rev-vdW-DF2//r²SCAN+rVV10 predicts that the reaction O-[C4H12NSi]* + Hf(OtBu)4 → O-Hf(OtBu)3* + [C4H12NSi]OtBu (Hf(OtBu)4 = tetrakis(tert-butoxo)hafnium) at a full inhibitor layer of bis(dimethylamino)dimethylsilane (bound by SiMe2(NMe2)2 + H* → SiC4H12N* + C2H7N; 1.7 per nm²), less one molecule per cell, on amorphous HfO2 with 6.7 OH per nm² (1.19 nm² cell) (remark: not checked against measurements; from a constrained structure, not a true saddle; one patch of a glass that a learned potential made) has a transition-state energy relative to the separated reactants of 0.25 eV.
B3LYP-D4/C-PCM predicts that the first TS of the aqueous VO(OH)2-OVO(OH)2 + H3PO4 reaction (V-O bond breaking, cluster model of V2O5) (3 further explicit waters, etchant at 1 mol/L, a path on which the metal first binds the new group; at this point: V-O forms) has an internuclear distance of the scissile V–O bond to the leaving group of 1.862 Å, a magnitude of the unstable-mode frequency of 56 cm^-1, a forming V–O bond distance of 2.599 Å and an entering group–reaction centre–leaving group angle of 79 degrees.
CCSD(T)//ωB97X-D3(BJ) predicts that the gas-phase dissociative electron attachment e⁻ + HfF(NH2) → HfF⁻ + NH2 (remark: not checked against measurements; the spin-orbit correction may lower a closed shell slightly too much) has a thermodynamic threshold energy at 0 K of 4.33 eV.
HISS gives an undercoordinated Si atom with three O neighbours near the interface of 4H-SiC/SiO2 on the polar faces of the 4H-SiC (4.6 Å into the amorphous SiO2 from interface 1, the Si face, (0001), of 4H-SiC against SiO2, total charge 0, reaction: Si• + HCl → Si-Cl + H) (remark: one path at one site in one model; not checked against measurements) an initial-state energy relative to the isolated neutral dangling bond and gas-phase HCl of 0.16 eV, an energy of the final state with respect to the neutral dangling bond plus free HCl of -0.14 eV and a reaction energy from isolated reactants to isolated products of -0.21 eV.
RPBE on r²SCAN geometries gives Ni on Co's site in CoSi2 (Fm-3m) (remark: not checked against measurements) a dissolution energy of Ni with elemental bulk Ni and Co as reference states of -0.04 eV.
DFT (PBEsol) predicts that Be-substituted rocksalt MgO (1 Be_Mg per 16-f.u. cell) (Cm phase under +1% (111) epitaxial strain) (remark: not checked against measurements) has a softest optical mode frequency at Γ (32 atoms per cell, LO-TO splitting not included) of 189 cm^-1 and a highest Γ-point optical phonon frequency (32-atom cell, without LO-TO splitting) of 703 cm^-1.
rev-vdW-DF2//r²SCAN+rVV10 predicts that initially clean W(110) after adsorption of 1.2 F atoms per nm² (surface unit cell of 0.85 nm²) (remark: r2SCAN+rVV10 missed its lab check on level shifts) has a work function (WF) of 5.07 eV and a modification-induced work function change, ΔΦ of 0.07 eV.
optB88-vdW//r²SCAN+rVV10 predicts that an inhibitor layer of aniline (bound by aniline → aniline*) on pristine Ir(111) (1.59 nm² surface unit cell) (remark: r2SCAN+rVV10 missed its lab check on layers' densities and losses; one more molecule would fit) has a stepwise reaction energy per added molecule for a coverage increase from 0.6 to 1.3 molecules/nm² of -1.71 eV and a stepwise reaction energy per added molecule for a coverage increase from 1.3 to 1.9 molecules/nm² of -0.95 eV.
r²SCAN+rVV10//rev-vdW-DF2 predicts that CH2C* + O* → CHC* + OH* on Ru(10-15) (remark: the same calculation in rev-vdW-DF2 missed its lab check) has a barrier height from the separately adsorbed reactants of 1.56 eV.
r²SCAN+rVV10 predicts that AlMe3/Si(110):H with one H on every top Si atom (intact molecule, surface coverage 0.80 nm^-2) (remark: not checked against measurements; counts from the monomer, though the vapour can be largely dimers) has an E_slab+ads − E_slab − E_ads,free of -0.45 eV.
r²SCAN-D4//PBE0-D3(BJ) gives the gas-phase reaction Al(CH3CH(CH2)CH3)2(iPr-amd) → Al(CH3CH(CH2)CH3)(iPr-amd)(CH3) + CH3CHCH2 (iPr-amd: N,N'-diisopropylacetamidinate) (remark: the same calculation in ωB97M-V missed its lab check on main-group barriers) a one-step enthalpy of activation, 298 K of 214.1 kJ mol⁻¹.
RPBE gives the Si vacancy on the Ir/Si-terminated (010) surface of MnP-type IrSi (unreconstructed surface) (remark: not checked against measurements; the perfect crystal would probably distort at 0 K; this ideal face wouldn't be stable in equilibrium; the crystal distorts easily, so it may depend on the cell; may not be converged with the cell's size) an E_f,eff (300 °C, stoichiometric bulk reference) of 0.41 eV.
scalar-relativistic ωB97M-V predicts that the Mg + Mg system (two neutral atoms in free space) (lowest state found, E(AB) − E(A) − E(B)) (remark: not checked against measurements) has an interaction potential at an internuclear distance of 2.4 Å of 1.236 eV, an interaction potential at an internuclear distance of 2.6 Å of 0.707 eV, an interaction potential at an internuclear distance of 2.8 Å of 0.387 eV, an interaction potential at an internuclear distance of 3 Å of 0.195 eV and an interaction potential at an internuclear distance of 3.25 Å of 0.062 eV.
r²SCAN-D4//ωB97X-D3(BJ) gives dissociative electron ionisation of an isolated ZrClBr molecule into ZrBr⁺, atomic chlorine and 2 outgoing electrons (remark: not checked against measurements) a thermodynamic threshold energy at 0 K of 11.89 eV.
detailed balance with unit sticking on rev-vdW-DF2 predicts that cyclo[CH(SiH3)CHCHCHCH] adsorbed on Si-terminated C49-TiSi2(021) (axes a < c < b) (remark: this method missed its lab check on binding energies) has a log10(kd/s⁻¹) for desorption at 200 °C of 2.1, a log10(kd/s⁻¹) for desorption at 300 °C of 5.3 and a log10(kd/s⁻¹) for desorption at 400 °C of 7.6.
RPBE//rev-vdW-DF2 gives SiN* + * → N* + Si* on Rh(211), with * a surface site a transition-state energy relative to the adsorbed reactant of 0.72 eV.
harmonic transition-state theory on optB88-vdW//rev-vdW-DF2 gives SiClI2(ads) → SiClI(ads) + I(ads) on Si-terminated PtSi(011) (axes b < a < c) (remark: the same calculation in rev-vdW-DF2 missed its lab check on barriers; further bonds break past the saddle) a base-10 logarithm of the per-site reverse rate constant in s⁻¹ at 300 °C and unit coverages of 10.7.
r2SCAN meta-GGA gives an O atom (bonded to 2 In and 1 Zn; 3.28 Å from the defect) at interstitial H (charge +1; as a hydroxyl; nearest metals Ga at 2.6 Å, In at 2.6 Å, In at 2.6 Å, In at 3.0 Å and Zn at 3.2 Å) in In-Ga-Zn oxide (amorphous, 3:1:1 metal atomic ratio) (remark: such values missed their lab check; a learned potential made the glass) an oxygen-17 quadrupolar coupling C_Q of 4.43 MHz and an electric-field-gradient (EFG) asymmetry η of 0.09.
r²SCAN-D4/SMD//B3LYP-D4 with no outer waters and a literature proton hydration energy predicts that the aqueous half-reaction [Cu(NH3)4(H2O)2]²⁺ + e⁻ ⇌ [Cu(NH3)4]⁺ + 2 H2O (remark: the same calculation in ωB97M-V/SMD missed its lab check; the method's mean absolute error on like measurements is 0.26 V) has a standard reduction potential vs. SHE of -0.26 V.
a collision-limit estimate on PBE0-D3(BJ) predicts that the gas-phase reaction NbCl4(NiPr2) → NbCl4 + NiPr2 (remark: not checked against measurements) has a common logarithm of an upper bound on the high-pressure-limit rate constant in s⁻¹ at 200 °C of -5.9, a common logarithm of an upper bound on the high-pressure-limit rate constant in s⁻¹ at 300 °C of -1.3 and a common logarithm of an upper bound on the high-pressure-limit rate constant in s⁻¹ at 400 °C of 1.8.
transition-state theory with Eckart tunneling on PBE0-D3(BJ)//ωB97X-D3(BJ) gives the gas-phase reaction MoO2Br2 + Si(OOH)(OSiH3)3 → MoO(OOSi(OSiH3)3)(OH)Br2 (second reactant: a molecular model of a hydroperoxide; surface modeled: silica) (remark: not checked against measurements; another of the model's groups binds in the highest saddle, which may lie too low) a log10(k∞/cm³ molecule⁻¹ s⁻¹) at 100 °C of -24.1, a log10(k∞/cm³ molecule⁻¹ s⁻¹) at 200 °C of -22.7, a log10(k∞/cm³ molecule⁻¹ s⁻¹) at 300 °C of -21.8 and a log10(k∞/cm³ molecule⁻¹ s⁻¹) at 400 °C of -21.1.
r²SCAN on r²SCAN+rVV10 geometries gives an O atom (in CO; bonded to C) of reacted CO (inserted into a surface Si-N bond) on amorphous Si3N4 with 4.3 NH2 and 4.3 NH per nm² (coverage 0.86 per nm²) (remark: one small patch, and a learned potential made the glass; the surface is metastable, as it has a lower form; other products may be lower) an O Bader charge (ground state) of -1.22 e, a Bader charge on core-ionised O, counting the hole's positive charge of -0.70 e and a number of electrons gained by the adsorbate on core-hole formation from Bader analysis, which overestimates the charge transfer of 0.48.
r2SCAN meta-GGA gives Re on the Zr site in baddeleyite (zirconium(IV) oxide) (lowest-energy configuration for each charge state) (remark: not checked against measurements) a relaxation volume ΔV_rel of the 0 charge state of -0.3 Å³.
HISS predicts that V_O + S near the interface of a-SiO2 on a-InGaZnO4 (model 2) (0.4 angstroms inside the SiO2 (amorphous) from interface 1) (remark: one site in one model; shallow levels aren't counted; includes a wider rearrangement of the stack) has a stable charge state at the a-InGaZnO4 VBM of 3 e and a stable defect charge for the Fermi level at the bottom of the conduction band of amorphous InGaZnO4 of 0.00 e.
B2GP-PLYP-D3(BJ)//ωB97X-D3(BJ) predicts that gaseous GaCl3(NH3) (name: amminetrichlorogallium) (remark: not checked against measurements) has a VIE of 10.89 eV, an adiabatic ionisation potential (AIP) of 10.24 eV, a vertical EA of 0.15 eV, an adiabatic EA (anion relaxes to weakly associated fragments) of 0.80 eV and a VDE of the anionic complex of weakly interacting fragments of 3.43 eV.
r²SCAN+rVV10 gives wurtzite-type Al0.83Sc0.17N with lutetium substituted on 16.7% of the cation sites (unstressed, one Al32Sc8Lu8N48 SQS, +P to −P along the lowest unconstrained path located, 48 f.u. switched) (remark: not checked against measurements) a transition-state energy for polarization switching, relative to the initial polar state of 59.8 meV per formula unit.
DFT (PBEsol) predicts that Ti cluster with 6 atoms on Mo(110) (most stable structure located, not reacted with the substrate) (remark: the same calculation in r2SCAN+rVV10 missed its lab check) has an Eb = [n E_adatom/slab − E_cluster/slab − (n − 1) E_slab]/n of 0.44 eV, an E_detach (one atom to an isolated adatom) of 0.53 eV, an E/atom above the bulk metal of -0.26 eV, an average binding energy per atom of the supported cluster, free-atom reference (positive = bound) of 6.08 eV, a ΔE of fission into supported clusters of size 4 and 2 of 0.53 eV and a ΔE of fission into supported clusters of size 3 and 3 of 0.70 eV.
r²SCAN+rVV10 predicts that the reaction Si-C + NH3 → Si-NH2 + H-C of one molecule with one Si-C bond in H-free amorphous silicon oxycarbide with 9 at.% C (Si42C10O64 model) (local environment of one typical 1.97 Å bond: 3 O and 1 C around the attacked Si, 4 Si around the leaving C, whose remaining bonds make 100°, 110° and 111° with that bond) (remark: this method missed its lab check on reaction energies; the glass is a bond-switching model; other bonds change too) has a ΔEr with respect to the isolated gas molecule and the empty glass host (exothermic if < 0) of 0.31 eV.
PBE0-D3(BJ)//ωB97X-D3(BJ) predicts that the gas-phase dissociative ionization e⁻ + SiMe(NHMe) → SiMe + NHMe⁺ (rearranged) + 2 e⁻ (remark: not checked against measurements) has a thermodynamic threshold energy at 0 K of 10.25 eV.
scalar-relativistic PBE0 gives a pair of neutral Al and Tl atoms in vacuum (lowest-lying state found, central collision (b = 0), energy in the centre-of-mass frame) (remark: not checked against measurements) a r_min at 300 eV of 0.821 Å, a r_min at 1000 eV of 0.575 Å and a r_min at 3000 eV of 0.3996 Å.
LAK on r²SCAN geometries gives an O atom (bonded to 3 In and 1 Zn; 3.18 Å from the defect) at an O vacancy holding one H (charge +1; as H on metal; the missing O was bonded to 1 In, 1 Ga and 2 Zn; nearest metals Ga at 1.9 Å, Zn at 2.0 Å, In at 2.1 Å, Zn at 2.6 Å and Ga at 3.5 Å) in InGaZnO4 (amorphous, quench rate = 270 K/ps) (remark: such values missed their lab check; a learned potential made the glass) an oxygen-17 quadrupolar coupling C_Q of 2.30 MHz.
transition-state theory on optB88-vdW//r²SCAN+rVV10 (no better than guessing on published processes) gives the initial uptake of RuO4 after the inhibitor N,N-dimethylaniline (100 Pa; a full layer wherever it stays) on clean (0001) surface of ruthenium in comparison with amorphous SiO2 bearing 4.1 OH per square nanometer (p_precursor = 10 Pa) (remark: r2SCAN+rVV10 missed its lab check on sticking probabilities; first steps on ideal surfaces, not a film's selectivity; one patch of a glass that a learned potential made; the limits are for a further step that takes 1 s or no time; the slab has a lower form; this approach missed its lab check on selectivity; uptake on Ru(0001) may be too high) a minimum log10 ratio of the uptake rate on Ru(0001) to that on SiO2 at 150 °C of 10.1, a minimum log10 ratio of the uptake rate on Ru(0001) to that on SiO2 at 250 °C of 9.0, a minimum log10 ratio of the uptake rate on Ru(0001) to that on SiO2 at 350 °C of 8.2, a maximum log10 ratio of uptake rates, Ru(0001) over SiO2, at 150 °C (upper bound) of 22.2, a maximum log10 ratio of uptake rates, Ru(0001) over SiO2, at 250 °C (upper bound) of 21.1 and a maximum log10 ratio of uptake rates, Ru(0001) over SiO2, at 350 °C (upper bound) of 20.3.